Task: estimate the r2SCAN-D4//ωB97X-D3(BJ) result for an intermediate of the gas-phase ligand exchange Sc(N(CH3)2)3 + Al(CH3)3 → Sc(N(CH3)2)2(CH3) + Al(N(CH3)2)(CH3)2 (singlet, with both the old and the new bonds) (remark: not checked against measurements).
Answer: enthalpy at 298 K relative to the separated reactants -194.6 kJ/mol

Task: estimate the r²SCAN result for carbon-doped InAlP2 (P-4m2) with [C_In] = 1.4×10²¹ cm⁻³ (12.5% of that sublattice) (ordered alloy host, neutral dopants in a periodic supercell, lattice fixed at undoped r2SCAN values, Cs site, without spin-orbit coupling) (remark: not checked against measurements; another form is close in energy, and other methods may prefer it).
Answer: shift on doping of the fourth-lowest level into which the conduction band edge splits (minority spin) 1.103 eV and spectral weight of the fourth-lowest level into which the conduction band edge splits (minority spin) 8 %

Task: estimate the r2SCAN-D4//ωB97X-D3(BJ) result for the gas-phase dissociation NbCl5(thf) → NbCl4(thf) + Cl (thf: tetrahydrofuran) (remark: not checked against measurements).
Answer: bond dissociation energy at 0 K 3.13 eV

Q: What does ωB97X-D3(BJ) give for gaseous Sc(SiH2Cl)Cp2?
A: The dipole moment is 2.18 D.

Task: estimate the RPBE on rescaled r2SCAN geometries result for Br at a vacancy trap on the C sublattice of TaC (space group Fm-3m, cubic) (Br with 6 Ta and 12 C neighbors) (remark: not checked against measurements; the small cell strains the interstitial, raising its energy).
Answer: binding energy of interstitial Br to the vacancy (positive if they attract, without zero-point energy) 5.24 eV and binding energy of interstitial Br to the vacancy (positive if they attract, with zero-point energy from r2SCAN) 5.25 eV

Q: What does RPBE ΔSCF on r2SCAN+rVV10 geometries give for a C atom (bonded to 3 H and Si; one of 6 alike) of intact adsorbed SiMe3(NHSiMe3) on bare Pnma-NiSi(010) (shortest cell edge along b) (adsorbate coverage of 0.44 per nm²) (remark: not checked against measurements; the thin slab distorts; the surface is metastable, as it has a lower form; at best metastable, as a reacted form is lower)?
A: The core-level C 1s binding-energy shift (relative to C bonded to 3 H and Si in gaseous SiMe3(NHSiMe3), after adding the adsorbate-free surface's work function) is -0.91 eV.

Q: What does PBE0-D3(BJ)/SMD//B3LYP-D4 give for the Si-O bond-breaking step in wet etching of Ga silicate by aqueous OH⁻ (cluster model SiF3-OGa(OH)2(H2O)) (with 3 extra explicit water molecules and 1 M etchant, via an associative route) (remark: this method missed its lab check; includes the metal's uptake of water; the metal may hold too few waters; forms with a further bridge, which can be much lower, were left out)?
A: The Gibbs energy of the third intermediate relative to the separated reactants (adduct, 25 °C) is -66.9 kJ/mol and the Gibbs energy of the product complex relative to the separated reactants (25 °C) is -67.7 kJ/mol.

Task: estimate the transition-state theory on r2SCAN+rVV10 result for Al/Ag(111) (single adatom, 1.5% biaxial compression) (remark: not checked against measurements; only a scale, as the barrier is under 3 kT).
Answer: rate per path of hopping in the easiest direction (25 °C) 2.2e+11 s⁻¹, rate per path of hopping in the easiest direction (100 °C) 3.6e+11 s⁻¹, rate per path of hopping in the easiest direction (250 °C) 6.2e+11 s⁻¹ and rate per path of hopping in the easiest direction (400 °C) 8.4e+11 s⁻¹

Task: estimate the r2SCAN ΔSCF on HSE06 geometries result for a Zn atom (bonded to 4 O at 1.88 to 2.02 Å; 5.0 Å from the defect's centre; 6.9 Å into the amorphous InGaZn4O7 from the other interface) at N on O's site with added H (charge +6; 4.0 Å into the amorphous InGaZn4O7 from the interface) in a stack of amorphous HfO2 on amorphous InGaZn4O7 (remark: atoms' shifts narrowly missed their lab check; one small model of the interface; includes a wider rearrangement of the stack; an unsure alignment; atoms move off their sites).
Answer: core-level Zn 2p binding-energy shift (relative to the same atom without the defect) 0.10 eV

Task: estimate the HSE06 result for the vacancy–Al complex (V_O–Al_Si) in hafnon (HfSiO4) (lowest-energy configuration for each charge state) (remark: the pair may not be bound; the supercell may bias an open shell's anisotropy; not checked against measurements).
Answer: transition level above the valence band top at a hydrostatic volume change of -1.5% (0/-1) 4.146 eV, transition level above the valence band top at a hydrostatic volume change of +1.5% (0/-1) 4.176 eV, transition level above the valence band top at -2% biaxial strain in the (001) plane (0/-1) 4.133 eV, transition level above the valence band top at +2% biaxial strain in the (001) plane (0/-1) 4.183 eV, transition level above the valence band top at -1% strain under uniaxial stress along [100] in the most favourable orientation (0/-1) 4.145 eV and transition level above the valence band top at +1% strain under uniaxial stress along [100] in the most favourable orientation (0/-1) 4.167 eV

Task: estimate the r2SCAN+rVV10//rev-vdW-DF2 result for the reaction Ru(acac)2(CO)2* → Ru(acac)(CO)2* + acac* on Al-terminated RuAl(100) precovered with 11.2 H per nm² (1.61 nm² cell, acac: acetylacetonate) (remark: the same calculation in rev-vdW-DF2 missed its lab check on clean surfaces' barriers; the saddle is mainly another motion than the bond's breaking).
Answer: activation barrier from the adsorbed reactant 0.71 eV

Q: What does HSE06 give for a Rh substitutional on Ga (Rh_Ga) in GaP (lowest-energy configuration for each charge state) (remark: the spin is unsure; not checked against measurements)?
A: The isotropic principal value of the elastic dipole (positive if it expands the crystal) (charge -1, Fermi level at the valence band top) is -1.3 eV.

Q: What does HSE06 give for a Rh substitutional on Al (Rh_Al) in ordered In0.5Al0.5P (space group P-4m2, tetragonal) (remark: less sure for a partly filled d or f shell; a lower state may be missing)?
A: The transition level above valence band (+1/0) is 0.44 eV, the transition level below conduction band (+1/0) is 1.83 eV, the transition level above valence band (0/-1) is 1.08 eV and the transition level below conduction band (0/-1) is 1.18 eV.

Q: What does rev-vdW-DF2 give for H elimination from adsorbed Si3H8 to adsorbed SiH3SiH2SiH2 on Si-terminated RhSi(011) (MnP-type, lattice axes b < a < c) carrying 8.8 Cl/nm² (surface cell area 1.58 nm²) (remark: this method missed its lab check on clean surfaces' barriers; the barrier may be too low, as DFT didn't follow the whole path; the clean surface was searched harder than the layer)?
A: The energy of the transition state less that on the clean surface, both relative to the gas is 0.45 eV.

Task: estimate the r2SCAN+rVV10 result for the band of the antisymmetric C-H stretch of CH2 bonded to C and three Mo (one mode per cell) at the reacting site before the step Et* + H* → C2H6 (earlier: C2H6 dissociates at a bond to H) on bare Mo(110) surface (cell area 1.1 nm²).
Answer: mean length of the stretching bonds 1.126 Å and Cartesian force constant between the bond's two atoms (along the bond) 22.3 eV/Å²

Task: estimate the r²SCAN result for the N–Cl complex (N_O–Cl_O) in cuprite (Cu2O) (charge 0, Cs symmetry, local vibrational mode: the highest of 2 found about its light atoms) (remark: the structure may be metastable in r2SCAN).
Answer: share of the mode's kinetic energy (on the defect's N) 0.80, share of the mode's kinetic energy (on a Cu 1.82 Å from the defect's N) 0.09, share of the mode's kinetic energy (on a Cu 1.91 Å from the defect's N) 0.04 and angle of the motion from a ⟨111⟩ direction (for the defect's N) 1 degrees

Q: What does r²SCAN give for a perfect crystal of hcp Ru (uniaxial tensile strain perpendicular to (10-15) at 0 K, no Poisson contraction or shear, minimal cell precluding slip, positive in tension)?
A: The normal stress (at 0% strain) is -0.1 GPa, the normal stress (at 3% strain) is 17.6 GPa, the normal stress (at 6% strain) is 31.1 GPa, the normal stress (at 9% strain) is 40.7 GPa, the normal stress (at 12% strain) is 43.7 GPa and the normal stress (at 12.75% strain) is 41.9 GPa.

Task: estimate the r²SCAN result for the O–Mo complex (O_i–Mo_In) in bixbyite In2O3 (charge 0, C1 symmetry, local vibrational mode: the highest of 6).
Answer: share of the mode's kinetic energy (on the defect's O) 0.61, share of the mode's kinetic energy (on an O 2.39 Å from the defect's O) 0.17, share of the mode's kinetic energy (on an O 2.49 Å from the defect's O) 0.06, share of the mode's kinetic energy (on a Mo 1.82 Å from the defect's O) 0.05, share of the mode's kinetic energy (on an O 2.31 Å from the defect's O) 0.03 and share of the mode's kinetic energy (on an O 2.65 Å from the defect's O) 0.03

Q: What does RPBE//rev-vdW-DF2 give for the reaction Ti(N(CH3)2)3(Cp)* → Ti(CH3NCH2)(N(CH3)2)2(Cp)* + H* on Si/Ti-terminated C54-TiSi2(131) (axes a < b < c) (remark: an adsorbate's ring lies on the surface, and has nearly left its metal; the barrier may be too low, as DFT didn't follow the whole path; the reactant is unbound in this method, so this means little)?
A: The activation barrier from the adsorbed reactant is 1.23 eV.

Q: What does DLPNO-CCSD(T)/CBS//B3LYP-D4 plus ωB97M-V/SMD solvation give for the aqueous cleavage of the Si-O bond of Si(OH)2-O in the ring Si(OH)2O(SiH2O) (a cluster model of strained SiO2) by water (3 further explicit waters, in pure water, associative path) (remark: this method missed its lab check; no saddle was found, so a constrained structure stands in for it)?
A: The Gibbs energy of the third transition state relative to the separated reactants (Si-O breaks, 25 °C) is 39.2 kJ/mol.

Task: estimate the r2SCAN+rVV10 result for the reaction Zr* + 4 F* + 2 N2H4(g) → Zr vacancy + ZrF4(N2H4)2(g) at a top Zr atom (originally bonded to 6 F) on β-ZrF4 (100) facet (1.54 nm² surface cell) (remark: not checked against measurements).
Answer: overall reaction energy per atom removed 1.21 eV

Q: What does rev-vdW-DF2//r2SCAN+rVV10 give for the reaction Pt(MeCp)Me3 → Pt(MeCp)Me2* + Me* (dissociative adsorption) on Al(111) clean surface (1.10 nm² surface cell) (remark: r2SCAN+rVV10 missed its lab check on barriers; a barrierless path may exist; a higher saddle may lie on the way; a lower path may exist; other bonds change too)?
A: The reverse barrier is 2.06 eV.

Task: estimate the RPBE result for Nb (space group Im-3m, cubic) (under (110)[001] shear, all other stress components relaxed).
Answer: true shear stress (at 21% shear strain) 7.46 GPa, true shear stress (at 24.5% shear strain) 9.73 GPa, true shear stress (at 28% shear strain) 11.9 GPa and true shear stress (at 31.5% shear strain) 13.7 GPa

Task: estimate the LDA result for perovskite-phase BaZrO3 with 1 magnesium substituted for zirconium and 1 oxygen vacancy for every 8 formula units (lowest-energy config. found, stress = 0, SG Cm, pseudocubic a ≤ b ≤ c) (remark: not checked against measurements).
Answer: lattice constant a 4.129 Å, lattice constant b 4.129 Å, lattice constant c 4.140 Å, volume per formula unit 70.58 Å³, mean bond angle at the anions that join octahedra 169.5 degrees and largest deviation of a cell angle from 90° 0.1 degrees